- cubic Rh (Fm-3m, #225), iodine interstitial defect, another low site, I takes a site of Rh and pushes that atom out, I next to 9 Rh, host Rh displaced off the lattice sites, 0.56 Å from the nearest ideal Rh site: r2SCAN lowest of the three local vibrational mode energies of I (host atoms fixed) 20 meV, ħω_2 of I in the frozen host (ω1 ≤ ω2 ≤ ω3) 20 meV, ħω_max of the three I modes (fixed host) 30 meV
- NH2- and NH-covered beta-phase Si3N4(0001) (6.0 and 6.0 per nm², respectively), Ti atom (in C4H14N3Ti; bonded to 3 N, and to N of the surface) of the adsorbed product of the step N-Ti(NMe2)3* + NH3 → N-Ti(NH2)(NMe2)2* + HNMe2 (earlier: Ti(NMe2)4 binds at N-H and loses NMe2 as HNMe2), coverage 0.67 per nm²: r2SCAN on r2SCAN+rVV10 geometries (remark: the product may have lower forms) Bader effective charge of titanium in the ground state 2.07 e
- F⁻-induced Si–O bond scission in the SiO2 model cluster Si(OSiH3)2F-OSiH3 in water, 3 further explicit waters, etchant at 1 mol/L, an alternative to the lowest path found, associative path: ωB97M-V/SMD//B3LYP-D4 (remark: this method missed its lab check) largest free energy barrier at 25 °C measured from the reactants or any preceding minimum 78.9 kJ/mol
- reaction Ru(CH2CHCHCH2)(PhEt)(g) + 13/2 HCHO(g) → Ru(s) + 6 C2H2(g) + 13/2 CO(g) + 17/2 H2(g), PhEt: ethylbenzene: CCSD(T) with measured sublimation enthalpies reaction enthalpy ΔH at T = 298 K 12.14 eV
- a free-standing (100) film of 6 cation layers cut from monoclinic (P21/c) Hf0.5Zr0.5O2, Hf and Zr in alternate planes, at +3% biaxial strain, bare: r2SCAN+rVV10 (remark: not checked against measurements) layer-averaged bond length for cation layer 1 (layer 1 outermost, both faces averaged) 2.080 Å, layer-averaged bond length for cation layer 2 (layer 1 outermost, both faces averaged) 2.146 Å, layer-averaged bond length for cation layer 3 (layer 1 outermost, both faces averaged) 2.151 Å
- an extra Sb atom in amorphous Al2O3, charge -1, Fermi level at mid-gap, mean over cells' lowest sites: HSE06 on r2SCAN geometries (remark: not checked against measurements; a learned potential made the glass) formation energy with μ_Sb set to the energy of an isolated Sb atom 1.97 eV
- monoclinic HfO2 (P21/c), interstitial Ti, in its lowest form at each charge: r2SCAN (remark: not checked against measurements) algebraically smallest eigenvalue of Pij, the elastic dipole tensor, in the +4 charge state with EF at the valence-band edge (positive if the crystal expands) 4.0 eV, intermediate principal component of the defect elastic dipole in charge state +4, Fermi energy at the valence-band maximum, positive for a defect that expands the host 17.0 eV, highest principal component of the elastic dipole tensor, P_max (charge state +4, Fermi level at the valence band maximum, positive for expansion of the host) 29.1 eV
- one N atom on free-standing monolayer h-BN with a single N vacancy, the relaxed defect's two sides differ, and one is called the upper, where it lands from above: r2SCAN+rVV10 height above the sheet's mid-plane 0.00 Å, partial charge on N (Bader) -2.26 e, magnetic moment in the PAW sphere of N 0.00 μB, distance d(N–B) from the guest N to the sheet's closest B 1.44 Å, max. atomic displacement (sheet) 0.34 Å, total spin magnetic moment 0.00 μB